{"compound": "TaTiN2", "space_group": "P-62m", "method": "PET-OMAD-S (machine-learned potential)", "single-crystal elastic constant C44 [GPa]": 159.9, "VRH Poisson's ratio": 0.230, "polycrystalline longitudinal sound velocity [km s⁻¹]": 7.060, "transverse elastic wave velocity in the polycrystal [km s⁻¹]": 4.183, "Debye temperature from elastic constants [K]": 639.1}